First-principles data

Crystal; Symmetry; Case; Method; Calculated energy gap [eV]
RhRu5; No. 12; (001) in-plane biaxial strain of -2.4%; HSE06; 0.00